compound  space group  system  theory  remark  result
AlP (aluminum phosphide)  F-43m, cubic  slip by 1/6[11-2] on the (111) plane, slip between the closely spaced atomic planes (glide set)  HSE06 on r2SCAN geometries  not checked against measurements  unstable stacking fault energy (relaxed only along the normal) 1481 mJ/m²; fault energy after the whole slip (relaxed only along the normal) 18.0 mJ/m²
gaseous 2,2,2-trifluoroethanol (CF3CH2OH)  -  F atom (bonded to C; one of 3 alike), gas phase, single molecule  r2SCAN+rVV10  -  bond length F-C 1.35 Å
LaF3(0001)  -  ligand transfer F* + SiCl2(CH3)2 → Cl* + SiFCl(CH3)2, which hands Cl to a top La atom (originally bonded to 9 F), 1.33 nm² cell  transition-state theory on ωB97M-V//r2SCAN+rVV10  r2SCAN+rVV10 missed its lab check on barriers; other bonds change too  log10 of the rate of crossing the barrier in s⁻¹ (from the gas at 1 Torr, per free site, 150 °C) 1.0; log10 of the rate of crossing the barrier in s⁻¹ (from the gas at 1 Torr, per free site, 250 °C) 1.0; log10 of the rate of crossing the barrier in s⁻¹ (from the gas at 1 Torr, per free site, 350 °C) 1.0; log10 of the rate constant of crossing the barrier in s⁻¹ (from the adsorbed state, 150 °C) 5.0; log10 of the rate constant of crossing the barrier in s⁻¹ (from the adsorbed state, 250 °C) 6.4; log10 of the rate constant of crossing the barrier in s⁻¹ (from the adsorbed state, 350 °C) 7.4
single Cu atom on freestanding pristine monolayer 1H-WS2  -  -  rev-vdW-DF2 on r2SCAN+rVV10 geometries  not checked against measurements  barrier to pass through the sheet from where it lands 4.66 eV
Pt2Al3  P-3m1, trigonal  Al self-interstitial  RPBE  the same calculation in r2SCAN missed its lab check on diffusion in compounds  migration barrier (in the basal plane) 0.93 eV; activation energy of diffusion, formation plus migration (in the basal plane, stoichiometric crystal at 300 °C) 2.29 eV; migration barrier (along c) 0.55 eV; activation energy of diffusion, formation plus migration (along c, stoichiometric crystal at 300 °C) 1.91 eV
substitutional La_Hf defect at the (010) 180° domain wall of Pca2_1 HfO2  -  tetragonal mode preserved across the wall, polar layers in registry, charge state -1, defect at (0, 0, 0) in the nonpolar parent cell, one defect per 106 Å² of wall, wall motion with O remaining inside its cation tetrahedron  r2SCAN+rVV10  not checked against measurements; uncorrected for its images' field, which can attract the wall  barrier for the wall to step through the defect (easier direction) 0.178 eV; barrier for the wall to step through the defect (harder direction) 0.651 eV; highest overall climb for the wall to pass the defect (easier direction) 0.775 eV; highest overall climb for the wall to pass the defect (harder direction) 0.972 eV
Cr adatom on free-standing h-BN monolayer containing a four-atom nanopore (one N and its three nearest neighbours) with one H attached to each of its 6 rim atoms  -  adsorption geometry, 74-atom sheet under periodic boundary conditions  HSE06+rVV10 on r2SCAN+rVV10 geometries  -  highest filled level relative to the vacuum (on the atom's side) -4.44 eV; lowest empty level relative to the vacuum (on the atom's side) -1.99 eV
Ni2Al3  P-3m1  (02-21) surface, outer planes as cut: Al2/Al/Ni/Ni at depths of 0.0/0.1/0.8/0.9 Å, axes: 4.0 × 4.0 × 4.9 Å  RPBE//rev-vdW-DF2  not checked against measurements  work function 4.2 eV
platinum cobaltate delafossite  -  r2SCAN-relaxed structure  LAK + Boltzmann transport with a constant mean free path  the same calculation in r2SCAN missed its lab check; the mean Hall coefficient's sign depends on the scattering that is assumed; may not be converged; so anisotropic that a polycrystal's value can lie far from the mean; numerically unsure, as it hardly conducts in one direction  ordinary weak-field Hall coefficient at 295 K (negative if electron-like) (field along a) -1.83 ×10⁻¹⁰ m³/C; ordinary weak-field Hall coefficient at 295 K (negative if electron-like) (field along c) -2.13 ×10⁻¹⁰ m³/C; ordinary weak-field Hall coefficient at 295 K (negative if electron-like) (averaged over directions) -1.93 ×10⁻¹⁰ m³/C
Ruddlesden-Popper Sr3Ti2O7  -  (001) film at +1% biaxial strain, space group I4/mmm, the ideal Ruddlesden-Popper cell's axes a ≤ b, single domain at 0 K and fixed strain  r2SCAN+rVV10 with PBEsol's Born charges and ε∞  this method missed its lab check; functionals disagree on whether it's polar  lowest principal static permittivity 25.9; middle principal static permittivity 890; highest principal static permittivity 1030
gas-phase reaction [ZnCl2]2 → 2 ZnCl2  -  -  a collision-limit estimate on ωB97M(2)//PBE0-D3(BJ)  not checked against measurements  log10 of an upper bound on the high-pressure rate constant in s⁻¹ (200 °C) 7.1; log10 of an upper bound on the high-pressure rate constant in s⁻¹ (300 °C) 8.7; log10 of an upper bound on the high-pressure rate constant in s⁻¹ (400 °C) 9.9
gas-phase reaction Pd(OH)⁺ → Pd + OH⁺  -  -  ωB97M-V//ωB97X-D3(BJ)  not checked against measurements  dissociation energy at 0 K 6.20 eV
the gas-phase dissociation Zn(OSiH3) → Zn + SiH3O  -  -  B2GP-PLYP-D3(BJ)//ωB97X-D3(BJ)  not checked against measurements  bond dissociation energy at 0 K 2.16 eV
SiCl2SiCl3* dissociation into SiCl3* and SiCl2* on the Co/Si-terminated CoSi2(110) surface  -  -  rev-vdW-DF2  this method missed its lab check  activation barrier from the adsorbed reactant 0.59 eV
Si(111), with one CH3 on each top Si atom  -  recoil ejection of CH3 from the surface, kick along the outward normal to the group CH3 as a whole, which has 1 C-Si bond to the surface and whose C lies 0.40 Å below the highest atom, 1.15 nm² cell at 0 K  DFT (r2SCAN)  this method missed its lab check on differences between elements' cohesive energies  frozen-atom removal energy (to take neutral CH3 far away with every atom frozen) 3.45 eV
reaction 2 Co(CH2CHCH2)(CO)3(g) + SiH2Cl2(g) → Co2Si(s) + C2H4(g) + 2 C2H2(g) + 6 CO(g) + H2(g) + 2 HCl(g)  -  -  rev-vdW-DF2  this method missed its lab check, putting depositions too far uphill  electronic reaction energy 9.82 eV; reaction free energy with each gas at 1 bar (200 °C) 3.02 eV; reaction free energy with each gas at 1 bar (300 °C) 1.77 eV; reaction free energy with each gas at 1 bar (400 °C) 0.52 eV
an isolated pair of neutral C and Ar atoms  -  lowest electronic state found, positive if the Ar end is positive  scalar-relativistic r2SCAN  -  dipole moment (0.1 Å apart) 3.14 D; dipole moment (0.125 Å apart) 2.63 D; dipole moment (0.15 Å apart) 2.43 D; dipole moment (0.2 Å apart) -4.95 D; dipole moment (0.25 Å apart) -4.94 D; dipole moment (0.3 Å apart) -4.82 D
B-substituted wurtzite AlN (8.33% of all cation sites) with substitution limited to every second c-plane cation layer  -  σ = 0, Al44B4N48 supercell  DFT-PBEsol  -  static permittivity perpendicular to c (at fixed strain) 8.79; static permittivity along c (at fixed strain) 10.01
B-niobium pentoxide  C2/c, monoclinic  Li interstitial  hybrid DFT (HSE06)  -  distance from the Li atom to its nearest neighbour, O (charge +1) 1.94 Å; distance from the Li atom to its nearest neighbour, O (charge 0) 1.94 Å
nitrogen incorporated in place of oxygen in an amorphous oxide of In, Ga and Zn in the atomic ratio 1:1:4  -  avg. over sites  DD-PBE0  a learned potential made the glass; not checked against measurements, and a related check on crystals missed  transition level below conduction band (+1/-1) 1.19 eV; transition level above valence band (+1/-1) 2.08 eV
amorphous indium gallium oxide with an atomic In:Ga ratio of 3:1  -  12 O atoms (those within 4 Å of the defect) at an O vacancy (charge 0; the missing O was bonded to 4 In; nearest metals In at 1.8 Å, In at 2.2 Å, In at 2.3 Å, In at 2.4 Å and Ga at 3.6 Å)  DFT (r2SCAN)  not checked against measurements; a learned potential made the glass  mean initial-state O 1s binding-energy shift (relative to the same atoms without the defect) -0.03 eV
LiNbO3-type lithium tantalate  -  Cl incorporated on the O sublattice  r2SCAN with HSE06 band edges + a polaron self-interaction correction  this method missed its lab check on levels  zero phonon line (hole capture at charge 0) 4.89 eV; relaxation energy (hole capture at charge 0) 0.84 eV; mean phonon energy (hole capture at charge 0) 86 meV; lower bound on the Huang Rhys factor (hole capture at charge 0) 9.8; classical barrier to nonradiative capture (hole capture at charge 0) 4.89 eV; emission width at 300 K (hole capture at charge 0) 0.66 eV
(001) MgO/CaO superlattice in the rock-salt structure  -  1 and 1 cation planes in turn, stress-free, space group P4/mmm, pseudocubic axes a ≤ b, single domain at 0 K and fixed strain  DFT-PBEsol  not checked against measurements; r2SCAN+rVV10 misses the rise in permittivity seen in real (Be,Mg)O films  permittivity between fields of ±1 MV/cm (normal to the layers) 41.7; polarization induced by 1 MV/cm (normal to the layers) 3.60 μC/cm²; energy density stored at 1 MV/cm (normal to the layers) 1.75 J/cm³
gas-phase reaction HfCl3 → HfCl2 + Cl  -  -  a collision-limit estimate on CCSD(T)//PBE0-D3(BJ)  not checked against measurements  log10 of an upper bound on the high-pressure rate constant in s⁻¹ (200 °C) -37.5; log10 of an upper bound on the high-pressure rate constant in s⁻¹ (300 °C) -28.1; log10 of an upper bound on the high-pressure rate constant in s⁻¹ (400 °C) -21.5
LaIr2Ge2  P4/nmm, tetragonal  r2SCAN-relaxed structure  r2SCAN + Boltzmann transport with a constant relaxation time  this method missed its lab check on Hall coefficients for a constant mean free path; a component's sign depends on the scattering that is assumed; so anisotropic that a polycrystal's value can lie far from the mean  ordinary weak-field Hall coefficient at 295 K (negative if electron-like) (field along a) 5.58 ×10⁻¹⁰ m³/C; ordinary weak-field Hall coefficient at 295 K (negative if electron-like) (field along c) -0.054 ×10⁻¹⁰ m³/C; ordinary weak-field Hall coefficient at 295 K (negative if electron-like) (averaged over directions) 3.70 ×10⁻¹⁰ m³/C
gaseous Rh(MeCp)2  -  name: bis(methylcyclopentadienyl)rhodium  ωB97M-V//ωB97X-D3(BJ)  -  change in the cation's energy on relaxing from the neutral's geometry -0.35 eV
TiN (titanium nitride)  Fm-3m, cubic  (111) cleavage, cut with steps, periodic cell with sides 5.98 and 5.98 Å and included angle 60°  DFT (r2SCAN)  not checked against measurements; r2SCAN probably overstates the clean faces' magnetism  relaxed work of separation (both faces together, for the lowest structure found in r2SCAN) 5.67 J/m²
electron-impact dissociative attachment of VO(OH)2 gas forming V(OH)2 and O⁻  -  -  B2GP-PLYP-D3(BJ)//ωB97X-D3(BJ)  not checked against measurements  thermochemical threshold energy at 0 K 4.89 eV
the reaction CH2CH(O)CH2NC* → CH2CHCH2NC* + O* on Ni-terminated δ-Ni2Si(100) (axes b < a < c)  -  -  r2SCAN+rVV10//rev-vdW-DF2  not checked against measurements  reaction energy (each species adsorbed separately) -0.82 eV
isolated neutral Os–Au atom pair  -  vs. E_cm, classical scattering on the repulsive part of V(r), lowest state found  scalar-relativistic CCSD(T)  not checked against measurements; less sure, as one determinant describes the pair poorly  momentum-transfer cross section (at 100 eV) 5.58 Å²; momentum-transfer cross section (at 300 eV) 3.75 Å²
self-diffusion along a grain boundary in fcc Rh (Σ9 symmetric tilt, plane (221), axis [1-10])  -  -  DFT-PBEsol  the same calculation in r2SCAN missed its lab check  formation energy of the Rh vacancy 1.61 eV; formation energy of the Rh self-interstitial 2.18 eV
4H-silicon carbide  -  Be incorporated on the C sublattice, at the k site of C, total magnetic moment 1 μ_B for q = +3 and 0 μ_B for q = +2  DD-r2SCAN  it has rearranged away from the named sites  mass-weighted displacement ΔQ between the charge states (+3/+2) 1.97 amu^½ Å; largest displacement of an atom between the charge states (+3/+2) 0.25 Å